Computed values

Task: estimate the PBEsol result for orthorhombic Mo3Nb [Cmmm, No. 65].
Answer: lowest optical phonon at the zone centre (negative if imaginary) 108.9 cm⁻¹

Q: What does PBE give for tetragonal I6PbSnTl2 [P4/mmm, No. 123]?
A: The lowest optical phonon at the zone centre (negative if imaginary) is -37.90 cm⁻¹.

Task: estimate the MACE-MPA-0 (machine-learned potential) result for orthorhombic B2CoFe2Pt [Fmm2, No. 42].
Answer: lowest optical phonon at the zone centre (negative if imaginary) 41.10 cm⁻¹

Q: What does Tersoff (force field) give for beta-silicon carbide (under uniaxial strain of +2% in the [001] direction, other dimensions fixed)?
A: The lowest optical phonon at the zone centre (negative if imaginary) is 941.5 cm⁻¹.